crystal	space group	case	method	remark	result
(100)-oriented NaFeAs surface	P4/nmm	film thickness 9.7 Å	DFT-PBE	doubtful	density of states within about 0.2 eV of the Fermi level 0.881 states/eV per atom
NiCu4	C2/m	(001) surface, 16.3 Å film	DFT-PBE	-	density of states within about 0.2 eV of the Fermi level 0.473 states/eV per atom
Cu₃Sn	P6₃/mmc	-	BLYP	-	density of states within about 0.2 eV of the Fermi level 0.282 states/eV per atom
(311)-oriented Cu surface	Fm-3m	film thickness 17.0 Å	DFT-PBE	-	density of states within about 0.2 eV of the Fermi level 0.278 states/eV per atom
(10-10)-oriented dhcp Al surface	-	film thickness 4.9 Å	DFT-r2SCAN	doubtful	density of states within about 0.2 eV of the Fermi level 0.410 states/eV per atom
fluorite-type CoSi₂	-	-	DFT-PBE	-	density of states within about 0.2 eV of the Fermi level 0.339 states/eV per atom; mean Fermi velocity 7.532 10⁵ m/s
SnCu	-	film, in (10-10) orientation,, roughly 11 Å in thickness, outermost Sn sites occupied by Ti	r²SCAN+rVV10	doubtful	density of states within about 0.2 eV of the Fermi level 0.392 states/eV per atom
HFeSe₂	Pnnm	-	vdW-DF-C09	doubtful	density of states within about 0.2 eV of the Fermi level 0.515 states/eV per atom; spin polarisation near the Fermi level -18.42 %